Within r²SCAN ΔSCF, an O atom (neighbours Zn at 2.01 Å (which has 4 O), In at 2.03 Å (4 O), In at 2.17 Å (6 O), In at 2.23 Å (6 O); 3.92 Å from the defect) at an O vacancy (charge +2; the missing O was bonded to 3 In and 1 Zn; nearest metals In at 2.3 Å, Zn at 2.4 Å, In at 2.7 Å, In at 2.8 Å and In at 3.0 Å) in a-InZnO (In:Zn = 2:1) (remark: not checked against measurements; a learned potential made the glass; includes a lasting rearrangement of the glass; without the cell's charged background, about 0.2 eV higher per unit of positive charge) is found to have an E_B(O 1s) − ⟨E_B(O 1s, defect-free film)⟩ of 0.72 eV.